harmonic transition-state theory on optB88-vdW//rev-vdW-DF2 predicts that MoCl* → Mo* + Cl* on B-precovered Mo(110) (23.2 B/nm²) (1.12 nm² cell) (remark: the same calculation in rev-vdW-DF2 missed its lab check on clean surfaces' barriers) has a log10 k_f(200 °C) in s⁻¹ of -8.1, a log10 k_f(300 °C) in s⁻¹ of -4.5, a log10 k_f(400 °C) in s⁻¹ of -2.1 and a lg(k_rev/s⁻¹) at 300 °C, site-normalised, unit coverages of 8.7.
harmonic transition-state theory on r²SCAN+rVV10//rev-vdW-DF2 gives the reaction CCHO* → CCO* + H* on Ru(10-11) (remark: the same calculation in rev-vdW-DF2 missed its lab check on barriers) a log10 k_f(200 °C) in s⁻¹ of 7.6, a log10 k_f(300 °C) in s⁻¹ of 8.8, a log10 k_f(400 °C) in s⁻¹ of 9.7 and a lg(k_rev/s⁻¹) at 300 °C, site-normalised, unit coverages of 4.1.